rev-vdW-DF2 predicts that gaseous Ga(C3H9Sb)Cl3 (C3H9Sb has SMILES [CH3][Sb]([CH3])[CH3]) (from the crystal with space group Pnma, 4 formula units per primitive cell) has a harmonic wavenumber of the lowest-frequency vibrational mode of 9 1/cm.